Simulation summary

Compound, Space group, Case, Functional, Remark, Result
Cd4ZnSe2Te3, Imm2, -, optB88-vdW, -, hole conductivity effective mass (directional harmonic mean) 0.162 m_e
triclinic Ba₄Li₃AgHf₂S₁₀, P1, -, DFT-PBEsol, -, hole conductivity effective mass (directional harmonic mean) 0.732 m_e
monoclinic thallium hafnium selenide (Tl₂HfSe₃), P2₁/m, -, DFT (r2SCAN), -, hole conductivity effective mass (directional harmonic mean) 0.306 m_e
monoclinic Bi₄Te₄SeS, P2/m, -, DFT (LDA), doubtful: the gap is so narrow that the bands may be inverted, hole conductivity effective mass (directional harmonic mean) 0.136 m_e
rhombohedral LuOBr, R-3m, "two-dimensional structure, 1L", optB88-vdW, -, hole conductivity effective mass (directional harmonic mean) 1.229 m_e
orthorhombic cadmium zinc telluride (CdZn₂Te₃), Cmc2₁, -, DFT (r2SCAN), -, hole conductivity effective mass (directional harmonic mean) 0.268 m_e
monoclinic hafnium selenide (HfSe₂), C2/m, -, r2SCAN+D3(BJ), -, hole conductivity effective mass (directional harmonic mean) 0.286 m_e; Voigt–Reuss–Hill shear modulus 20.58 GPa; isotropic Young's modulus in the Voigt–Reuss–Hill (VRH) scheme 51.39 GPa; Hill-averaged Poisson ratio 0.248
trigonal rubidium magnesium rhodium chloride (RbMgRhCl₆), P312, -, DFT (r2SCAN), doubtful, hole conductivity effective mass (directional harmonic mean) 4.944 m_e
Fe2AsPSe2, P21, -, hybrid DFT (HSE06), -, hole conductivity effective mass (directional harmonic mean) 0.975 m_e; alloy formation enthalpy from the P21/c parent compounds FePSe and FeAsSe 11.69 meV atom⁻¹
orthorhombic potassium lithium antimonide (KLi₂Sb), Pmmn, -, r2SCAN+rVV10, -, hole conductivity effective mass (directional harmonic mean) 0.386 m_e
triclinic InSO₃H, P-1, -, DFT (r2SCAN), doubtful, hole conductivity effective mass (directional harmonic mean) 1.841 m_e
Mg4Pb4Te3SSe4, P1, -, DFT-PBEsol, -, hole conductivity effective mass (directional harmonic mean) 0.555 m_e; alloy formation enthalpy from the C2/m parent compounds MgPbSSe and MgPbTeSe 7.178 meV atom⁻¹
ThOHCl, R-3m, "sheet, 1 layer", rVV10, doubtful, hole conductivity effective mass (directional harmonic mean) 1.808 m_e
rhombohedral strontium platinum oxide (SrPtO₃), R-3, -, DFT (r2SCAN), -, hole conductivity effective mass (directional harmonic mean) 3.808 m_e
rhombohedral bismuth scandium aluminum oxide (Bi₂ScAlO₆), R3, -, DFT (r2SCAN), doubtful, hole conductivity effective mass (directional harmonic mean) 1.917 m_e
monoclinic barium silver bismuth telluride (BaAgBiTe₃), P2₁/m, -, DFT-PBEsol, -, hole conductivity effective mass (directional harmonic mean) 0.884 m_e; Voigt–Reuss–Hill shear modulus 17.45 GPa; isotropic Young's modulus in the Voigt–Reuss–Hill (VRH) scheme 44.41 GPa; Hill-averaged Poisson ratio 0.272; polycrystalline P-wave velocity 2.830 km s⁻¹